- cubic carborundum (SiC) (space group F-43m, no. 216), P_C substitutional defect at a 90° Shockley partial with C core, Burgers vector 1/6⟨112⟩, line along ⟨110⟩, glide plane (111), core structure: glide set, with the double-period reconstruction, one defect per 12.3 Å of line: HSE06 on r2SCAN geometries (remark: the same calculation in r2SCAN missed its lab check in Si) defect–dislocation interaction energy, attraction counted as positive, Fermi energy 0.55 eV above the valence band edge 1.79 eV, defect–dislocation interaction energy, attraction counted as positive, Fermi energy 2.23 eV above the valence band edge 1.79 eV